First-principles data

BiFeLa2Y (P4/mmm) / r2SCAN+rVV10 / Re(ε) at 633 nm 3.9 / ε2 at 633 nm 19
F19O5V6 (P1) / HSE06 / calculated energy gap 3.54 eV
Ni7AlSi2 (I4/mmm) / r2SCAN / nickel 3d density of states at the Fermi energy per eV per nickel atom 0.35 / aluminum 3p density of states at the Fermi energy per eV per aluminum atom 0.20 / silicon 3p density of states at the Fermi energy per eV per silicon atom 0.24
CuHfPtRu (Pmmm) / r2SCAN / Hf 5d orbital occupancy per atom 3.0 / occupied Hf 5d band centre relative to EF -3.13 eV / Ru 4d orbital occupancy per atom 7.5 / occupied Ru 4d band centre relative to EF -1.98 eV / Pt 5d orbital occupancy per atom 8.9 / occupied Pt 5d band centre relative to EF -3.73 eV
LuCm3V4O16 (C222) / r2SCAN / ΔE_hull 6 meV atom⁻¹ / cohesive energy of the solid 6.51 eV per atom / crystal density 6.87 g/cc / total moment μ_tot 7 μB per formula unit / formation enthalpy with spin-orbit coupling -3.175 eV per atom
YPd9Al2 (P4/mmm) / r2SCAN / nearest-neighbour Pd–Pd distance 2.70 Å / dNN(Pd–Al) 2.71 Å / dNN(Y–Pd) 2.83 Å
AgMnO3 (P4/mbm) / HSE06 / calculated energy gap 0.51 eV
CaCo2La (Amm2) / r2SCAN / average Ca Bader charge 1.27 e / average La Bader charge 1.12 e / average Co Bader charge -1.19 e